Computed values

1. surface-hydroxylated (0001) α-Al₂O₃ (areal density of bridging OH = 15.3 nm⁻²), intact adsorbed WOF4, 0.73 nm⁻² coverage: r2SCAN on r2SCAN+rVV10 geometries vacuum level with the adsorbate relative to that of the adsorbate-free surface 0.83 eV
2. Si(100)-(2×1), with one NH2 and one H on each dimer, and every NH2 on the same side of the row, adsorbed product of the step N-H* + SiMe3(NMe2) → N-SiMe3* + HNMe2, coverage 0.85 per nm²: r2SCAN on r2SCAN+rVV10 geometries (remark: the product may have lower forms) vacuum level with the adsorbate relative to that of the adsorbate-free surface -0.11 eV
3. hydroxylated monoclinic HfO2(-111), with 2.3 terminal OH and 2.3 bridging OH per nm², reacted SiH3Cl (split into SiH3 (on Hf and O) and Cl (on Hf)), coverage 0.76 per nm²: r2SCAN on r2SCAN+rVV10 geometries (remark: other products may be lower) vacuum level with the adsorbate relative to that of the adsorbate-free surface 0.52 eV
4. amorphous SiO₂ with a surface OH density of 4.1 nm⁻², intact adsorbed hexafluorobutadiene, 0.69 nm⁻² coverage: r2SCAN on r2SCAN+rVV10 geometries (remark: one small patch, and a learned potential made the glass; the surface is metastable, as it has a lower form) vacuum level with the adsorbate relative to that of the adsorbate-free surface 0.01 eV
5. amorphous Si₃N₄ slab terminated by NH₂ (4.3 nm⁻²) and NH (4.3 nm⁻²), intact adsorbed NH3, 0.86 nm⁻² coverage: r2SCAN on r2SCAN+rVV10 geometries (remark: one small patch, and a learned potential made the glass; the surface is metastable, as it has a lower form) vacuum level with the adsorbate relative to that of the adsorbate-free surface -0.37 eV
6. clean amorphous InGaZnO₄, reacted (3-dimethylaminopropyl)dimethylindium (split into C6H15InN (on O) and CH3 (on In)), 0.86 nm⁻² coverage: r2SCAN on r2SCAN+rVV10 geometries (remark: one small patch, and a learned potential made the glass; other products may be lower) vacuum level with the adsorbate relative to that of the adsorbate-free surface -1.26 eV